Relaxed structures from a DFT study of interstitial H near the interface of amorphous SiO2 on β-Ga2O3(-201)

They can include metastable forms and reference structures, such as a clean host or a free molecule. Learned potentials proposed many of the starting structures, and made any amorphous part.

A periodic cell (Ga60HO156Si33, charge +1), relaxed in HSE06:
250
Lattice="10.5862 0 0 0.3246 10.5813 0 0 0 27.0751" pbc="T T T"
Ga 4.093 6.845 0.325
Ga 7.972 0.612 0.435
Ga 10.256 2.904 0.689
Ga 1.759 4.763 0.71
O 9.778 1.11 0.785
O 3.508 5.171 0.835
O 5.814 7.188 0.914
O 8.036 9.401 0.869
O 1.429 3.022 1.108
O 8.972 6.556 1.063
O 2.066 0.329 1.215
O 10.728 8.925 1.219
Ga 6.368 8.849 1.345
O 6.917 1.669 1.421
O 3.019 8.01 1.388
O 4.109 2.386 1.495
O 6.286 4.487 1.477
O 5.127 10.121 1.538
O 9.056 3.878 1.591
O 0.817 5.998 1.669
Ga 4.552 4.095 2.229
Ga 0.149 0.075 2.276
Ga 7.427 3.256 2.333
Ga 6.569 6.115 2.344
Ga 9.028 8.461 2.263
Ga 5.3 1.223 2.367
Ga 2.469 2.104 2.421
Ga 3.521 9.611 2.436
Ga 1.485 7.536 2.454
Ga 9.682 5.476 2.563
O 7.199 8.016 2.971
O 9.505 10.07 3.226
O 0.766 1.537 3.285
O 1.69 9.312 3.323
O 2.965 3.691 3.394
O 5.064 5.688 3.387
O 10.044 7.301 3.413
O 3.469 0.747 3.471
O 5.773 2.881 3.473
O 7.945 5.332 3.461
O 6.366 0.099 3.632
O 8.532 2.274 3.648
O 0.138 4.378 3.724
O 4.541 8.533 3.675
O 2.324 6.522 3.79
Ga 8.03 0.607 4.18
Ga 10.22 2.688 4.21
Ga 1.841 4.814 4.26
Ga 4.042 6.874 4.283
Ga 6.189 9.053 4.271
Ga 1.539 9.419 5.237
Ga 3.41 0.933 5.324
Ga 5.592 3.079 5.286
Ga 7.77 5.228 5.311
Ga 9.934 7.323 5.293
O 1.031 7.764 5.844
O 3.217 9.83 5.839
O 5.097 1.399 5.871
O 7.286 3.55 5.86
O 9.467 5.647 5.88
O 0.051 0.038 6.008
O 7.894 0.713 6.048
O 6.576 6.416 6.029
O 8.723 8.511 5.991
O 2.256 2.141 6.088
O 10.095 2.81 6.073
O 4.435 4.253 6.092
O 1.678 4.911 6.111
O 3.846 7.025 6.115
O 6.015 9.162 6.086
Ga 9.386 10.04 7.036
Ga 6.09 0.36 7.134
Ga 0.695 1.561 7.087
Ga 8.298 2.46 7.078
Ga 2.892 3.668 7.132
Ga 10.504 4.547 7.115
Ga 5.049 5.79 7.112
Ga 2.079 6.667 7.094
Ga 7.196 7.925 7.107
Ga 4.228 8.8 7.129
O 9.494 1.223 8.085
O 3.27 5.414 8.127
O 0.528 6.089 8.12
O 5.441 7.551 8.097
O 2.673 8.205 8.104
O 7.61 9.68 8.08
O 4.843 10.361 8.109
O 6.769 1.881 8.159
O 1.097 3.316 8.162
O 8.944 3.956 8.158
O 10.407 8.954 8.245
O 1.697 0.487 8.322
O 6.098 4.721 8.322
O 8.248 6.817 8.289
O 3.92 2.612 8.383
Ga 9.934 7.284 8.83
Ga 7.774 5.152 8.91
Ga 1.506 9.394 8.86
Ga 3.371 0.947 8.976
Ga 5.598 3.066 8.969
Ga 9.353 1.335 9.928
Ga 0.955 3.422 10.04
Ga 3.132 5.52 9.981
Ga 5.272 7.667 9.961
Ga 7.431 9.815 9.95
O 6.995 8.088 10.402
O 9.152 10.247 10.404
O 4.823 5.966 10.474
O 0.413 1.769 10.582
O 2.631 3.876 10.616
O 9.825 7.305 10.682
O 4.189 8.912 10.687
O 1.316 9.411 10.692
O 5.98 0.358 10.818
O 3.145 1.141 10.788
O 5.633 3.239 10.822
O 7.668 5.202 10.783
O 2.038 6.761 10.78
O 10.364 4.574 10.935
O 8.321 2.287 11.259
Ga 7.977 7.037 11.607
Ga 10.223 9.17 11.605
Ga 0.495 6.183 11.687
Ga 2.7 8.368 11.742
Ga 5.743 4.921 11.803
Ga 1.488 0.697 11.906
Ga 6.42 1.834 11.965
Ga 3.539 2.792 12.013
Ga 8.775 4.138 11.982
Ga 4.663 10.448 11.952
O 8.647 8.647 12.455
O 10.38 0.166 12.64
O 6.369 6.475 12.633
O 2.938 10.001 12.683
O 4.76 1.585 12.774
O 4.199 4.412 12.829
O 0.69 7.859 12.834
Ga 9.122 1.41 12.903
O 1.925 2.306 12.928
O 8.964 5.952 12.946
O 1.412 5.159 13.023
O 3.652 7.285 13.018
O 6.978 3.695 13.169
O 5.696 9.374 13.182
O 7.483 0.747 13.336
O 9.685 3.1 13.343
Ga 7.474 9.517 13.518
Ga 3.094 5.676 13.56
Ga 0.838 3.537 13.732
Ga 5.386 7.64 13.721
Si 8.402 6.582 14.412
Si 0.546 7.881 14.462
O 7.383 7.86 14.525
Si 6.982 3.88 14.817
O 9.767 7.224 15.044
O 0.856 9.375 14.962
O 1.653 6.866 15.065
O 7.788 5.263 15.163
O 4.847 7.268 15.422
O 7.646 2.566 15.52
O 5.496 3.981 15.497
O 0.757 4.182 15.451
O 9.237 0.395 15.611
O 3.145 5.164 15.647
Si 1.508 5.497 15.938
Si 0.471 10.46 16.079
O 1.129 1.165 16.27
Si 8.101 1.288 16.377
O 3.242 2.796 16.432
Si 4.179 4.106 16.397
Si 4.855 8.056 16.777
O 6.855 0.397 16.927
O 3.896 9.388 16.855
O 6.372 8.526 17.189
Si 2.096 2.026 17.269
O 0.954 5.938 17.37
O 0.483 9.613 17.45
O 8.93 1.74 17.684
O 4.488 4.59 17.923
O 4.255 7.165 18.013
Si 6.711 9.854 18.02
O 2.957 1.064 18.215
O 8.036 4.115 18.215
O 1.281 2.981 18.305
Si 3.777 10.134 18.293
Si 10.754 6.274 18.735
O 9.13 6.401 18.689
Si 4.866 5.915 18.806
O 6.468 6.133 18.833
O 5.326 10.194 18.841
Si 8.47 2.71 18.858
Si 0.979 9.223 18.926
Si 7.885 5.457 19.105
O 7.934 9.61 19.09
O 2.561 9.45 19.155
O 0.701 7.682 19.28
O 7.15 2.081 19.58
Si 0.628 3.469 19.707
O 0.536 5.079 19.743
O 9.726 2.837 19.855
O 10.532 10.102 19.86
O 4.305 5.886 20.327
Si 8.999 9.791 20.273
O 7.908 4.981 20.655
O 1.414 3.071 21.038
Si 6.951 1.555 21.088
O 8.124 0.408 21.276
O 5.527 0.853 21.325
O 9.097 8.553 21.328
O 3.331 10.269 21.73
Si 4.402 5.589 21.929
Si 7.309 4.369 22.026
O 3.557 2.291 22.12
O 7.348 2.741 22.094
Si 4.142 0.812 22.17
O 5.744 4.717 22.164
Si 2.358 3.337 22.31
O 3.048 4.791 22.34
H 8.522 0.018 22.615
O 0.885 8.778 22.571
Si 9.863 8.569 22.749
Si 2.187 9.776 22.823
O 4.527 6.87 22.915
O 8.274 4.933 23.182
O 1.167 0.571 23.264
O 9.224 10.07 23.419
O 9.296 7.366 23.618
O 4.525 0.535 23.711
O 1.504 3.078 23.689
O 3.064 9.189 24.028
Si 8.25 6.204 24.177
O 6.723 6.635 24.276
Si 0.965 1.714 24.371
Si 5.213 7.187 24.382
O 5.542 8.775 24.595
O 9.956 1.607 24.695
Si 4.407 9.891 24.651
Si 9.037 0.29 24.951
O 8.724 5.795 25.634
O 4.272 6.724 25.586
O 7.712 0.729 25.682
O 9.976 9.608 25.72
O 1.7 1.396 25.779
O 4.092 10.443 26.134
O 0.238 7.213 26.299
O 1.802 9.375 26.318
Si 2.27 0.153 26.676
O 10.706 4.623 26.723
Si 0.38 8.761 26.671
Si 9.802 6.031 26.801

A periodic cell (Ga60HO156Si33, net moment 1 μB), relaxed in HSE06:
250
Lattice="10.5862 0 0 0.3246 10.5813 0 0 0 27.0751" pbc="T T T"
Ga 4.101 6.844 0.314
Ga 7.992 0.605 0.374
Ga 10.259 2.907 0.664
Ga 1.753 4.777 0.698
O 9.775 1.126 0.843
O 3.505 5.177 0.845
O 5.819 7.189 0.921
O 8.043 9.412 0.907
O 1.425 3.04 1.117
O 8.969 6.548 1.054
O 2.069 0.335 1.216
Ga 6.375 8.851 1.338
O 10.759 8.901 1.27
O 6.938 1.651 1.412
O 3.035 8.012 1.388
O 4.114 2.391 1.492
O 6.289 4.487 1.477
O 5.134 10.122 1.537
O 9.064 3.875 1.59
O 0.828 5.995 1.693
Ga 4.552 4.1 2.223
Ga 0.147 0.091 2.281
Ga 5.316 1.225 2.344
Ga 7.435 3.243 2.308
Ga 6.575 6.115 2.342
Ga 9.031 8.477 2.283
Ga 2.471 2.108 2.411
Ga 1.483 7.557 2.433
Ga 3.521 9.621 2.423
Ga 9.686 5.479 2.545
O 7.197 8.018 2.983
O 0.779 1.54 3.305
O 1.704 9.323 3.333
O 9.522 10.07 3.263
O 2.969 3.695 3.397
O 5.068 5.692 3.39
O 10.031 7.299 3.421
O 3.474 0.754 3.467
O 5.78 2.881 3.465
O 7.949 5.338 3.459
O 6.365 0.11 3.642
O 8.529 2.285 3.658
O 10.716 4.39 3.735
O 4.535 8.547 3.68
O 2.317 6.543 3.792
Ga 8.031 0.615 4.176
Ga 10.223 2.695 4.203
Ga 1.839 4.829 4.241
Ga 4.04 6.884 4.27
Ga 6.189 9.059 4.265
Ga 1.544 9.421 5.231
Ga 3.413 0.936 5.313
Ga 5.597 3.078 5.274
Ga 7.774 5.228 5.301
Ga 9.936 7.322 5.291
O 3.219 9.838 5.847
O 5.097 1.405 5.876
O 7.286 3.554 5.865
O 9.465 5.651 5.891
O 1.029 7.77 5.852
O 0.058 0.035 6.02
O 6.584 6.414 6.034
O 8.729 8.51 6.003
O 7.896 0.715 6.051
O 2.263 2.14 6.093
O 10.098 2.81 6.074
O 4.443 4.25 6.091
O 1.683 4.914 6.103
O 3.851 7.027 6.11
O 6.019 9.164 6.086
Ga 9.391 10.041 7.036
Ga 6.094 0.362 7.13
Ga 0.699 1.561 7.085
Ga 8.302 2.461 7.075
Ga 2.896 3.67 7.121
Ga 10.509 4.546 7.109
Ga 5.054 5.791 7.103
Ga 2.083 6.667 7.086
Ga 7.2 7.925 7.105
Ga 4.233 8.802 7.124
O 9.496 1.224 8.088
O 3.273 5.415 8.122
O 0.534 6.087 8.12
O 5.444 7.552 8.096
O 2.678 8.205 8.103
O 7.611 9.682 8.082
O 4.849 10.361 8.112
O 6.772 1.883 8.162
O 1.1 3.318 8.16
O 8.948 3.955 8.16
O 1.699 0.49 8.327
O 6.099 4.724 8.324
O 8.249 6.819 8.295
O 10.409 8.955 8.252
O 3.921 2.616 8.384
Ga 9.939 7.281 8.828
Ga 7.777 5.151 8.906
Ga 1.511 9.393 8.857
Ga 3.375 0.949 8.973
Ga 5.599 3.068 8.967
Ga 9.353 1.334 9.93
Ga 0.955 3.422 10.035
Ga 3.131 5.521 9.975
Ga 5.273 7.667 9.958
Ga 7.43 9.817 9.951
O 6.994 8.09 10.403
O 9.152 10.246 10.405
O 4.822 5.966 10.47
O 0.415 1.77 10.58
O 2.632 3.876 10.613
O 9.826 7.302 10.681
O 4.19 8.911 10.685
O 1.317 9.411 10.691
O 5.981 0.361 10.821
O 3.147 1.141 10.786
O 5.63 3.239 10.822
O 7.67 5.199 10.78
O 2.035 6.763 10.769
O 10.365 4.573 10.933
O 8.321 2.286 11.261
Ga 7.978 7.035 11.605
Ga 10.223 9.168 11.604
Ga 0.5 6.18 11.687
Ga 2.701 8.365 11.739
Ga 5.737 4.92 11.803
Ga 1.49 0.697 11.903
Ga 6.421 1.838 11.971
Ga 3.538 2.795 12.014
Ga 8.774 4.136 11.979
Ga 4.665 10.449 11.951
O 8.647 8.645 12.455
O 10.38 0.167 12.633
O 6.367 6.473 12.625
O 2.939 10 12.679
O 4.759 1.585 12.774
O 4.195 4.415 12.83
O 0.689 7.854 12.831
Ga 9.123 1.407 12.914
O 1.925 2.305 12.925
O 8.962 5.945 12.943
O 1.419 5.156 13.015
O 3.651 7.279 13.007
O 6.972 3.684 13.169
O 5.697 9.371 13.177
O 7.484 0.741 13.334
O 9.687 3.099 13.338
Ga 7.474 9.511 13.524
Ga 3.094 5.679 13.585
Ga 0.84 3.538 13.731
Ga 5.383 7.636 13.716
Si 8.399 6.572 14.412
Si 0.543 7.879 14.461
O 7.38 7.85 14.517
Si 6.976 3.866 14.821
O 0.845 9.378 14.945
O 9.764 7.218 15.038
O 1.649 6.86 15.061
O 7.781 5.253 15.155
O 0.747 4.184 15.442
O 4.832 7.25 15.405
O 7.643 2.551 15.516
O 5.488 3.97 15.494
O 9.251 0.402 15.627
O 3.138 5.158 15.641
Si 1.499 5.494 15.944
Si 0.478 10.444 16.094
O 1.143 1.143 16.29
Si 8.093 1.276 16.391
O 3.223 2.802 16.432
Si 4.173 4.1 16.403
Si 4.856 8.04 16.765
O 3.907 9.378 16.838
O 6.849 0.361 16.891
O 6.38 8.493 17.149
Si 2.108 2.006 17.293
O 0.941 5.927 17.368
O 0.509 9.561 17.433
O 8.885 1.737 17.709
O 4.485 4.587 17.921
O 4.253 7.153 17.998
Si 6.745 9.806 18.001
O 3.014 1.058 18.206
O 8.07 4.15 18.188
O 1.281 2.942 18.329
Si 3.806 10.117 18.287
O 9.14 6.421 18.709
Si 4.867 5.913 18.811
O 6.467 6.133 18.822
Si 10.76 6.27 18.752
O 5.358 10.145 18.823
Si 8.427 2.736 18.868
Si 0.994 9.209 18.932
O 7.99 9.546 19.014
Si 7.891 5.47 19.108
O 2.581 9.449 19.138
O 0.752 7.66 19.281
O 7.063 2.201 19.568
Si 0.608 3.448 19.723
O 0.542 5.06 19.736
O 10.549 10.094 19.829
O 9.698 2.845 19.852
O 4.295 5.887 20.324
Si 9.002 9.804 20.262
O 7.893 4.977 20.647
O 8.109 0.46 21.108
Si 6.942 1.557 21.059
O 1.389 3.054 21.055
H 6.152 8.393 21.217
O 5.496 0.881 21.296
O 9.1 8.565 21.301
O 3.319 10.275 21.725
Si 4.384 5.58 21.931
Si 7.294 4.353 22.021
O 7.325 2.737 22.088
Si 4.134 0.814 22.166
O 3.533 2.291 22.158
O 5.73 4.719 22.157
Si 2.329 3.33 22.332
O 3.025 4.786 22.33
O 0.879 8.795 22.533
Si 9.819 8.66 22.757
Si 2.16 9.779 22.812
O 4.5 6.856 22.925
O 8.258 4.923 23.174
O 1.19 0.591 23.279
O 9.276 10.003 23.498
O 9.312 7.348 23.558
O 4.536 0.518 23.701
O 1.47 3.092 23.71
O 3.05 9.191 24.019
Si 8.264 6.228 24.127
O 6.728 6.647 24.247
Si 0.927 1.716 24.382
Si 5.214 7.176 24.378
O 5.514 8.76 24.629
Si 4.39 9.888 24.641
O 9.937 1.594 24.733
Si 8.998 0.246 24.887
O 8.717 5.814 25.602
O 4.288 6.68 25.587
O 7.685 0.737 25.653
O 1.682 1.416 25.797
O 9.916 9.703 25.913
O 4.075 10.451 26.125
O 0.226 7.236 26.31
O 1.79 9.376 26.329
Si 2.255 0.162 26.665
O 10.701 4.642 26.72
Si 0.36 8.785 26.697
Si 9.782 6.047 26.77

A periodic cell (Ga60HO156Si33, charge -1), relaxed in HSE06:
250
Lattice="10.5862 0 0 0.3246 10.5813 0 0 0 27.0751" pbc="T T T"
Ga 7.956 0.669 0.439
Ga 3.977 6.876 0.351
Ga 10.207 2.95 0.687
Ga 1.69 4.81 0.708
O 9.744 1.168 0.87
O 3.436 5.202 0.914
O 5.724 7.223 0.881
O 7.97 9.458 0.889
O 2.042 0.317 1.136
O 1.392 3.053 1.074
O 8.87 6.607 1.153
O 10.662 8.944 1.248
Ga 6.302 8.881 1.301
O 2.945 8.051 1.412
O 6.897 1.698 1.474
O 4.082 2.425 1.496
O 6.246 4.524 1.487
O 5.082 10.164 1.528
O 9.017 3.924 1.611
O 0.74 6.051 1.663
Ga 4.51 4.133 2.246
Ga 0.086 0.107 2.281
Ga 6.53 6.159 2.33
Ga 8.963 8.488 2.27
Ga 5.269 1.257 2.364
Ga 2.431 2.136 2.385
Ga 7.389 3.297 2.353
Ga 3.46 9.661 2.403
Ga 1.4 7.591 2.458
Ga 9.633 5.511 2.606
O 7.127 8.039 2.956
O 9.451 10.093 3.25
O 0.744 1.565 3.278
O 1.634 9.363 3.33
O 2.924 3.705 3.401
O 5.023 5.739 3.383
O 10.001 7.338 3.44
O 3.419 0.782 3.452
O 5.734 2.927 3.487
O 7.893 5.354 3.483
O 6.315 0.137 3.65
O 8.503 2.308 3.672
O 10.696 4.4 3.728
O 4.476 8.583 3.665
O 2.268 6.554 3.777
Ga 7.983 0.641 4.188
Ga 10.199 2.705 4.218
Ga 1.812 4.842 4.259
Ga 3.986 6.921 4.265
Ga 6.13 9.085 4.256
Ga 1.507 9.461 5.241
Ga 3.372 0.97 5.307
Ga 5.569 3.105 5.302
Ga 7.746 5.249 5.329
Ga 9.912 7.36 5.314
O 1.015 7.799 5.845
O 3.191 9.866 5.833
O 5.061 1.423 5.864
O 7.264 3.57 5.875
O 9.45 5.674 5.876
O 0.023 0.076 6.018
O 6.557 6.442 6.037
O 8.704 8.547 6.004
O 7.864 0.743 6.059
O 2.224 2.171 6.087
O 10.076 2.837 6.08
O 4.411 4.285 6.092
O 1.66 4.942 6.108
O 3.822 7.057 6.105
O 5.989 9.184 6.076
Ga 6.068 0.39 7.131
Ga 0.666 1.593 7.112
Ga 8.279 2.483 7.107
Ga 2.868 3.696 7.131
Ga 10.486 4.574 7.116
Ga 5.027 5.822 7.112
Ga 2.064 6.699 7.096
Ga 7.178 7.954 7.105
Ga 4.209 8.831 7.122
Ga 9.365 10.081 7.061
O 9.475 1.255 8.118
O 6.728 1.914 8.144
O 8.926 3.999 8.142
O 3.257 5.449 8.126
O 0.515 6.117 8.11
O 5.425 7.581 8.093
O 2.659 8.237 8.099
O 7.593 9.704 8.076
O 4.827 10.384 8.099
O 1.085 3.346 8.163
O 10.404 8.971 8.233
O 1.692 0.508 8.315
O 6.083 4.749 8.317
O 8.239 6.842 8.277
O 3.903 2.635 8.362
Ga 9.924 7.308 8.831
Ga 7.758 5.181 8.913
Ga 1.493 9.421 8.868
Ga 3.362 0.973 8.969
Ga 5.573 3.099 8.974
Ga 9.338 1.375 10.008
Ga 3.128 5.551 9.989
Ga 5.28 7.693 9.963
Ga 7.463 9.815 9.955
Ga 0.968 3.436 10.05
O 7.01 8.091 10.391
O 9.185 10.245 10.378
O 4.825 5.994 10.467
O 0.445 1.775 10.566
O 2.649 3.895 10.598
O 9.835 7.313 10.673
O 4.196 8.93 10.69
O 1.328 9.426 10.694
O 6.008 0.359 10.804
O 3.181 1.165 10.779
O 5.557 3.263 10.821
O 7.664 5.226 10.774
O 2.034 6.784 10.787
O 10.368 4.574 10.939
O 8.215 2.409 11.079
Ga 8 7.032 11.601
Ga 10.241 9.207 11.617
Ga 0.48 6.199 11.708
Ga 5.758 4.946 11.793
Ga 2.706 8.39 11.758
Ga 1.511 0.74 11.911
Ga 6.519 1.837 11.923
Ga 8.774 4.051 11.937
Ga 4.695 10.475 11.948
Ga 3.62 2.815 11.983
O 8.663 8.657 12.428
O 10.416 0.183 12.63
O 6.386 6.495 12.623
O 2.967 10.035 12.672
O 4.843 1.6 12.752
O 4.217 4.448 12.827
O 0.721 7.875 12.843
O 1.985 2.336 12.905
O 9.011 5.959 12.92
O 1.439 5.169 12.995
O 3.671 7.309 13.034
O 7.03 3.727 13.12
O 5.714 9.379 13.175
O 7.546 0.732 13.297
O 9.73 3.04 13.318
Ga 9.277 1.267 13.498
Ga 7.488 9.514 13.499
Ga 3.104 5.7 13.58
Ga 0.875 3.553 13.706
Ga 5.41 7.645 13.725
Si 8.469 6.593 14.393
Si 0.601 7.894 14.486
O 7.446 7.868 14.501
Si 7.026 3.914 14.768
O 9.826 7.209 15.038
O 0.897 9.387 14.961
O 7.854 5.271 15.134
O 1.707 6.845 15.053
O 9.412 0.697 15.366
O 5.543 4.043 15.409
O 0.809 4.189 15.422
O 4.968 7.257 15.439
O 7.638 2.576 15.464
O 3.199 5.161 15.677
Si 1.562 5.487 15.956
O 1.329 1.071 16.196
Si 0.524 10.442 16.152
Si 8.221 1.352 16.338
O 3.398 2.76 16.378
Si 4.271 4.106 16.379
Si 5.058 8.037 16.805
O 7.11 0.319 16.884
O 4.117 9.37 16.887
Si 2.266 1.931 17.198
O 6.584 8.482 17.202
O 1.022 5.912 17.384
O 10.635 9.797 17.447
O 9.042 1.902 17.579
O 4.686 4.567 17.884
O 4.474 7.129 18.028
Si 6.992 9.802 18.037
O 3.157 1.037 18.183
O 1.426 2.924 18.169
O 8.336 4.253 18.29
Si 4.035 10.133 18.318
Si 8.65 2.779 18.846
Si 5.072 5.869 18.809
O 5.603 10.231 18.815
O 6.67 6.12 18.916
Si 0.431 6.225 18.852
O 9.407 6.509 18.915
O 8.17 9.549 19.121
Si 8.136 5.549 19.233
O 2.951 9.425 19.278
O 1.26 7.435 19.449
O 7.331 2.221 19.608
Si 0.841 3.327 19.618
O 0.764 4.928 19.744
O 9.931 2.759 19.812
Si 1.615 8.891 19.998
O 10.844 9.768 20.032
O 4.434 5.794 20.295
Si 9.259 9.719 20.32
O 1.712 2.776 20.835
O 8.139 5.075 20.777
O 8.633 0.542 21.051
Si 7.422 1.577 21.108
H 4.215 10.253 21.321
O 6.068 0.855 21.542
O 9.017 8.572 21.471
O 2.081 8.755 21.544
Si 4.484 5.399 21.874
Si 4.579 0.686 22.111
O 3.831 2.101 22.082
O 7.763 2.781 22.115
Si 7.471 4.362 22.064
O 5.869 4.58 22.072
Si 2.553 3.055 22.172
O 3.156 4.545 22.219
O 4.453 6.626 22.93
Si 1.699 9.248 23.008
O 1.203 0.278 23.113
Si 9.276 8.664 23.071
O 8.209 4.963 23.346
O 0.287 8.553 23.426
O 1.607 2.787 23.478
O 8.742 10.107 23.599
O 4.578 0.267 23.672
O 8.46 7.509 23.831
O 2.977 8.964 23.948
Si 0.971 1.472 24.177
Si 7.874 6.119 24.405
O 9.973 1.509 24.512
Si 4.938 6.933 24.464
O 5.414 8.489 24.599
Si 4.316 9.657 24.561
O 6.297 6.103 24.666
Si 8.863 0.369 24.897
O 1.686 1.252 25.632
O 3.861 6.667 25.623
O 7.704 1.042 25.757
O 8.52 5.741 25.807
O 9.793 9.805 25.906
O 4.012 10.228 26.055
O 10.578 7.284 26.292
O 1.669 9.304 26.281
Si 2.212 0.05 26.593
O 10.629 4.684 26.747
Si 10.791 8.823 26.666
Si 9.668 6.061 26.862
